Computed values

the (100) Al$_5$As$_2$P$_3$ surface (Imm2) (slab thickness = 5.9 Å) was studied in HSE06@PBE, where its ionization energy equals 5.90 eV.
Within r2SCAN meta-GGA, a phosphorus atom occupying a nitrogen lattice site (P$_{N}$) in titanium nitride (TiN) (substituted fraction x = 1/16) is found to have an electronic density of states near the Fermi level (within about 0.4 eV) of 0.415 states/eV per atom.
Within PBE+D3(BJ), a nanosheet of Al$_2$CuS$_4$ (R3m) (1 ML) (remark: doubtful) is found to have a work function φ of 6.61 eV.
The (11-20) surface of LaLuO3 (P3m1) (7.5 Å film) was studied in SCAN, where its ionization energy equals 4.39 eV.
the (110) Ba$_2$S$_3$ surface (I4$_1$md) (slab thickness = 8.3 Å) was studied in DFT-LDA, where its ionization energy equals 4.62 eV.
AlAs$_4$Ga$_7$Sb$_4$ (Pm) was studied in PET-MAD-S 1.6 (machine-learned potential), where its longitudinal wave speed c$_L$ in a polycrystal equals 4.449 km/s, its transverse elastic wave velocity in the polycrystal equals 2.583 km/s and its Debye temperature from elastic wave velocities equals 288.7 K.
Within DFT (PBEsol), the (100) Sc$_2$Se$_2$Te surface (I-4m2) (slab thickness = 8.2 Å) is found to have a calculated electronic band gap of 0.29 eV.
Within DFT (PBE), an iron atom occupying a cobalt lattice site (Fe$_{Co}$) in CoTa$_2$ (I4/mcm) (25% Fe doping, -1% biaxial strain in the (001) plane) is found to have a lattice parameter along the a axis of 6.065 Å, a length of lattice vector c of 5.044 Å, an average distance from the dopant site to its 10 nearest neighbors of 2.580 Å and a lattice volume change on a per-atom basis of 0.584 %.
Within DFT (PBE), a (11-20) slab of AuPdSn$_2$ (thickness ~8 Å, In replacing the outermost Sn atoms) is found to have an electronic density of states near the Fermi level (within about 0.2 eV) of 0.538 states/eV per atom.
the (10-10) wurtzite aluminum phosphide surface (slab thickness = 10.0 Å) was studied in DFT (PBEsol), where its average nearest-neighbour interatomic distance equals 2.323 Å, its z$_{max}$ − z$_{min}$ of the slab's atomic positions equals 8.226 Å and its shortest nearest-neighbor distance equals 2.256 Å.
Neutral antisite antimony on the copper sublattice (Sb$_{Cu}$) in CuLa$_2$PdSb$_4$ (P-4m2) (vs. pure elements, 32 atoms/cell) was studied in DFT (PBEsol), where its formation energy E$_f$ equals 0.80 eV.
Sc substituting for Nb in a sheet of NbWS4 (1 in 6) was studied in DFT (PBE), where its work function φ equals 5.97 eV.
Within DFT (PBEsol), the (100) As$_3$GaIn$_2$ surface (Imm2) (slab thickness = 6.3 Å) is found to have an ionization energy of 4.94 eV.
A neutral lithium interstitial (Li$_{i}$) in NbPS (Immm) (30-site supercell) was studied in r2SCAN meta-GGA, where its max. displacement of host atoms equals 0.210 Å.
The (10-10) surface of wurtzite AlN (P63mc) (10.8 Å film) was studied in SCAN (remark: doubtful: it includes the strain energy of another functional's geometry), where its surface formation energy equals 2.36 J/m².
the (100) BaF$_4$Sr surface (P4/nmm) (slab thickness = 8.4 Å) was studied in r2SCAN meta-GGA, where its average nearest-neighbour interatomic distance equals 2.503 Å, its z$_{max}$ − z$_{min}$ of the slab's atomic positions equals 6.534 Å and its shortest nearest-neighbor distance equals 2.400 Å.
Br$_3$I$_3$K$_2$Li$_3$Tl (Cm) was studied in DFT (PBE) (remark: doubtful: it includes the strain energy of another functional's geometry), where its energy of mixing ΔE$_{mix}$ (reference states: TlLiIBr and KLiIBr, both in space group R3m) equals -1.040 meV atom⁻¹.
the (001) CoRu surface (Cmcm) (slab thickness = 9.8 Å) was studied in DFT (PBEsol), where its electronic density of states near the Fermi level (within about 0.2 eV) equals 1.331 states/eV per atom, its degree of spin polarisation around E$_F$ equals -4.69 % and its largest single-site spin moment (m$_{max}$) equals 1.331 Bohr magnetons.
the (001) CoGeNiSi surface (P2$_1$/m) (slab thickness = 17.6 Å) was studied in r2SCAN meta-GGA, where its calculated electronic band gap equals 0.00 eV.
A neutral arsenic vacancy defect (Vac$_{As}$) (site 1 of 2) in titanium arsenide (TiAs) (P6$_3$/mmc) (32-site supercell) was studied in DFT (PBEsol), where its electronic density of states near the Fermi level (within about 0.4 eV) equals 0.645 states/eV per atom.
Within DFT (PBEsol), GeIrNiSi (Pmm2) is found to have a formation energy per atom of -0.42 eV atom⁻¹.
Within DFT (PBEsol), a (110) slab of niobium carbide (NbC) (F-43m) (slab thickness = 5.1 Å) is found to have a surface formation energy of 2.17 J/m². In experiments on NbC (Fm-3m), the mean surface energy is 2.35 J/m².
A sulfur atom occupying an arsenic lattice site (S$_{As}$) in CuAu-I ordered As$_2$GaIn (P-4m2) (substituted fraction x = 1/16) was studied in DFT (PBEsol), where its calculated energy of the lowest unoccupied state relative to the highest occupied state equals 0.000 eV.
cadmium (Cd) (Fm-3m) was studied in DFT (PBE), where its bulk modulus equals 48 GPa. Measurements on Cd (P63/mmc) find a bulk modulus of 46.7 GPa (300 K).
Within PET-OMAD-S (machine-learned potential), the (001) AlW$_2$ surface (Fmmm) (slab thickness = 6.5 Å) is found to have a surface formation energy of 3.95 J/m².
A nanosheet of BrCl$_3$Mg$_2$ (C2/m) (number of layers: 2) was studied in PBE+D3(BJ), where its E$_{vac}$ − E$_{CBM}$ equals 2.38 eV.
Within r2SCAN meta-GGA, a lutetium atom occupying an yttrium lattice site (Lu$_{Y}$) (site 1 of 3) in LaO$_6$Y$_3$ (P3m1) (substituted fraction x = 1/12) is found to have a lattice parameter along the a axis of 3.725 Å, a length of lattice vector c of 11.82 Å, an average distance from the dopant site to its 4 nearest neighbors of 2.178 Å and a lattice volume change on a per-atom basis of -0.354 %.
Within DFT (PBE), NbO$_8$TaY$_2$ (P-1) is found to have a D$_{calc}$ of 6.006 g/cm3, an average nearest-neighbour interatomic distance of 2.024 Å, a lattice parameter along the a axis of 4.996 Å, a lattice constant b of 5.823 Å, a length of lattice vector c of 5.887 Å and a mean Nb–neighbor distance (6 nearest neighbors) of 2.013 Å.
A zinc atom occupying an aluminum lattice site (Zn$_{Al}$) in AlC$_2$Ta$_3$ (P6$_3$/mmc) (Zn doping level: 25%) was studied in revPBE, where its electronic density of states near the Fermi level (within about 0.4 eV) equals 0.283 states/eV per atom.
Within PET-OMAD-S (machine-learned potential), Al$_3$As$_5$Ga$_3$N (P31m) is found to have a bulk modulus of 78 GPa.
Within DFT (PBEsol), CoOPtSe (R3m) is found to have a lattice parameter along the a axis of 3.075 Å, a length of lattice vector c of 19.85 Å, a D$_{calc}$ of 10.70 g/cm3, an average nearest-neighbour interatomic distance of 2.050 Å and a shortest nearest-neighbor distance of 1.980 Å.
the (010) AlB$_2$GaN$_4$ surface (Cm) (slab thickness = 5.7 Å) was studied in PBE+D3(BJ) (remark: doubtful: it includes the strain energy of another functional's geometry), where its surface formation energy equals 1.53 J/m².